Simulation summary

r²SCAN predicts that the (100) surface of BaMg11 (I41/amd) has a surface energy σ of 0.7 J m⁻². r²SCAN predicts that the orthorhombic perovskite praseodymium indate(121) surface has a surface energy σ of 1.2 J m⁻². r²SCAN+rVV10 predicts that the (10-10) surface of Sc10Ge3Sb3 (P-62m) has a surface energy σ of 1.4 J m⁻². r²SCAN gives the InCd₂LiS₄(010) surface (No. 8) a surface energy σ of 0.5 J m⁻². r²SCAN predicts that the Zn₇MgTe₈O₃₂(021) surface (No. 5) has a surface energy σ of 0.9 J m⁻². r²SCAN predicts that the Sc₂Cu₂Ba₄O₉(001) surface (No. 69) (remark: may be polar) has a surface energy σ of 1.0 J m⁻². r²SCAN predicts that the VTa₂C₂(011̄5) surface (No. 166) has a surface energy σ of 2.1 J m⁻². r²SCAN gives the α-WLa₂O₆(010) surface a surface energy σ of 0.7 J m⁻². r²SCAN predicts that the (201) surface of YCuSb2 (P4/nmm) (remark: perhaps lowered by a distortion) has a surface energy σ of 0.8 J m⁻². r²SCAN gives the Ga₃Pt₄Y₂(021) surface (No. 64) a surface energy σ of 1.3 J m⁻². r²SCAN predicts that the ZnNiZr₄(310) surface (No. 97) (no spin) has a surface energy σ of 1.8 J m⁻². r²SCAN gives the Cu₂OsHf₃(113) surface (No. 123) a surface energy σ of 2.2 J m⁻². r²SCAN+U+rVV10 gives the pyrochlore V₂Lu₂O₇(331) surface (No. 227) a surface energy σ of 1.4 J m⁻². r²SCAN+rVV10 predicts that the Hf₃C₂N(101̄2) surface (No. 164) has a surface energy σ of 2.1 J m⁻². r²SCAN+rVV10 gives the wurtz-stannite CdCu₂SiSe₄(120) surface a surface energy σ of 0.4 J m⁻². r²SCAN gives the zircon-type lutetium orthophosphate(100) surface a surface energy σ of 0.8 J m⁻². r²SCAN+rVV10 predicts that the (001) facet of CsI₃ (cesium triiodide) (No. 62) has a surface energy σ of 0.2 J m⁻². r²SCAN predicts that the BiAgCl₄(101̄) surface (No. 13) has a surface energy σ of 0.2 J m⁻². r²SCAN gives the Ga₂NiZr₆(0001) surface (No. 189) a surface energy σ of 1.8 J m⁻². r²SCAN predicts that the InScF₆(112̄0) surface (No. 148) has a surface energy σ of 0.8 J m⁻². r²SCAN gives the Hg₈Cs₁₆I₇Br₂₄Cl(221̄) surface (No. 8) a surface energy σ of 0.1 J m⁻². r²SCAN+rVV10 gives the Ag₂KTe₂(110) surface (No. 11) a surface energy σ of 0.5 J m⁻². r²SCAN+rVV10 predicts that the (131) surface of InBr (Cmcm) has a surface energy σ of 0.2 J m⁻². r²SCAN gives the A15 V₃As(100) surface (No. 223) a surface energy σ of 2.5 J m⁻².